Compound	Case	Method	Remark	Result
[Ni(C₂H₇NO)(H₂O)₄]²⁺ + C₂H₇NO = [Ni(C₂H₇NO)₂(H₂O)₂]²⁺ + 2 H₂O (aqueous)	ligand, in any protonation state: ethanolamine	r2SCAN-D4/SMD//B3LYP-D4 with 12 explicit outer waters	the same calculation in ωB97M-V/SMD missed its lab check; the method's mean absolute error on like measurements is 1.9 log units	log10 of the binding constant at 25 °C 3.3
NH₃ binding to [Co(NH₃)(H₂O)₅]²⁺ in water (giving [Co(NH₃)₂(H₂O)₄]²⁺ + H₂O)	-	ωB97M-V/SMD//B3LYP-D4 with no outer waters	this method missed its lab check; the method's mean absolute error on like measurements is 8.1 log units	log10 of the binding constant at 25 °C 3.8; standard Gibbs energy of reaction at 25 °C -22.0 kJ/mol
ligand substitution reaction [Bi(H₂O)₈]³⁺ + NH₃ → [Bi(NH₃)(H₂O)₇]³⁺ + H₂O in water	-	r2SCAN-D4/SMD//B3LYP-D4 with no outer waters	the same calculation in ωB97M-V/SMD missed its lab check; the method's mean absolute error on like measurements is 8.8 log units	log10 of the binding constant at 25 °C 4.8
addition of one HO₂⁻ ligand to [Co(HO₂)(H₂O)₅]⁺ in water to form neutral [Co(HO₂)₂(H₂O)₃] with loss of 2 H₂O	ligand, in any protonation state: peroxide	ωB97M-V/C-PCM//B3LYP-D4 with no outer waters	the same calculation in ωB97M-V/SMD missed its lab check	log10 of the binding constant at 25 °C 15.1